Simulation summary

formula & system & theory & remark & log10 of the rate of crossing the barrier in s⁻¹ (from the gas at 1 Torr, per free site, 100 °C) & log10 of the rate of crossing the barrier in s⁻¹ (from the gas at 1 Torr, per free site, 200 °C) & log10 of the rate of crossing the barrier in s⁻¹ (from the gas at 1 Torr, per free site, 300 °C) & log10 of the rate of crossing the barrier in s⁻¹ (from the gas at 1 Torr, per free site, 400 °C) & log10 of the rate constant of crossing the barrier in s⁻¹ (from the adsorbed state, 100 °C) & log10 of the rate constant of crossing the barrier in s⁻¹ (from the adsorbed state, 200 °C) \\
\hline
hydroxylated α-cristobalite SiO$_2$(101) (single silanols, 4.9 OH/nm²) & reaction O-SiHCl(OH)* + H2O → O-SiH(OH)2* + HCl (co-reactant's ligand exchange; following O-H* + SiHCl3 → O-SiHCl2* + HCl and then O-SiHCl2* + H2O → O-SiHCl(OH)* + HCl; the grafted Si is bonded to one O of the surface), slab area 1.63 nm² per cell & transition-state theory on r2SCAN+rVV10 & this method missed its lab check on barriers; a higher saddle may lie on the way & -3.6 & -2.6 & -2.0 & -1.5 & -2.2 & 0.7 \\